Calculated properties

compound; system; functional; remark; result
O interstitial close to the Si(001)/HfO₂ interface; 0.5 Å into the amorphous HfO2 from interface 1, the upper (001) face of Si against HfO2, bonded to 1 Hf + 2 Si at charge 0, bonded to 1 Hf + 1 Si at charge -2; HSE06; "one site in one model; one charge is only metastable; includes a wider rearrangement of the stack; its rebonding leaves an atom further out short of a bond; not converged with the cell's size; this method missed its lab check; includes rebonding"; "vertical charge transition level above the Si VBM (charge -1 → -2) 1.43 eV; reorganization energy in the final charge state, q = -1 → -2 1.98 eV; mass-weighted displacement ΔQ between charge states -1 and -2 28.4 amu^½ Å"
H interstitial near the SiO₂/Si(001) interface (model 2); 0.1 Å into the Si from interface 1, bonded to 2 Si at charge +1, bonded to 1 Si at charge -1; HSE06; "one site in one model; a metastable level; includes a wider rearrangement of the stack; its rebonding leaves an atom further out short of a bond; its depth differs with its charge; this method missed its lab check; includes rebonding"; "vertical charge transition level above the Si VBM (charge +1 → 0) 1.22 eV; reorganization energy in the final charge state, q = +1 → 0 0.39 eV; vertical charge transition level above the Si VBM (charge 0 → +1) -0.21 eV; reorganization energy in the final charge state, q = 0 → +1 1.04 eV; mass-weighted displacement ΔQ between charge states +1 and 0 14.6 amu^½ Å"